Simulation summary

Crystal; Space group; Method; Result
ordered Hf0.5Zr0.5N; P63/mmc; rSCAN; V/N 11.8 Å^3/atom
Rb4GaBr5; I4; DFT-PBEsol; "lowest optical phonon frequency at Γ (imaginary shown as negative) 38.00 cm^-1; average high-frequency dielectric constant 3.020; mean long-wavelength refractive index 1.738; Δn (ne − no) -0.008"
WCuSe2; P63mc; DFT (r2SCAN); density of electronic states g(E) within roughly 0.2 eV on either side of the Fermi level 0.401 states/eV per atom
Se4I4Br3Cl; P1; r²SCANh; calculated band-gap energy 1.58 eV